Calculated properties

| Formula | Symmetry | System | Functional | Electron-phonon resistivity at 300 K [micro-ohm cm] | expt. |
|---|---|---|---|---|---|
| MoP | P-6m2 | -1.5% uniaxial strain along [11-20] | DFT-r2SCAN | 10.9 | - |
| Ag | Fm-3m | -1.5% biaxial strain in the (001) plane | DFT-PBEsol | 1.6 | unstrained Ag (cubic, Fm-3m): resistivity 1.59 μΩ cm (293 K) |
| RuTi | Pm-3m | on the lattice of RuAl | DFT-PBEsol | 4.1 | - |
| Ti | Fm-3m | - | DFT-PBEsol | 36.1 | Ti (P63/mmc): resistivity 42 μΩ cm (bulk) |
| AuCuIn2 | P-3m1 | - | DFT-PBEsol | 8.0 | - |
| A15 Nb3Ir | - | - | DFT-PBEsol | 39.5 | - |
| W7Mo | Pm-3 | - | DFT-r2SCAN | 13.3 | - |
| ordered WGe0.5Si0.5 | P-6m2, #187 | - | DFT-PBEsol | 14.1 | - |
| HfTiN2 | P4/mmm | 1 + 1 superlattice | DFT-r2SCAN | 24.2 | - |
| face-centered cubic Pd | - | under an applied pressure of 20 GPa | DFT-r2SCAN | 6.7 | Pd (Fm-3m) at ambient pressure: resistivity 10.8 μΩ cm (293 K) |
| L12 Pt3Lu | - | - | DFT-PBEsol | 14.3 | - |
| L10 PdZn | P4/mmm, #123 | - | DFT-PBEsol | 3.8 | - |
| Hf2CO | P-3m1 | - | DFT-PBEsol | 42.8 | - |
| L12 NbRh3 | - | - | DFT-PBEsol | 8.2 | - |
| AlB2-type TiB2 | - | uniaxial strain ∥ [1-100]: +2.4% | DFT-r2SCAN | 7.4 | unstrained TiB2 (P6/mmm): resistivity 7 μΩ cm |
| L10 TiAl | - | +3% (001) biaxial strain | DFT-PBEsol | 19.7 | unstrained TiAl (phase not stated): resistivity 48.5 μΩ cm (fused sample) |